DFT results

According to TM, a (110)-oriented tetragonal Ta$_2$Pt surface [I4/mmm, No. 139] (film 9.9 angstroms in thickness) has a WF of 4.39 eV. At the r²SCAN level, monoclinic LaYSc$_2$O$_8$ [Cm, No. 8] shows an electron effective mass of 1.88 m₀.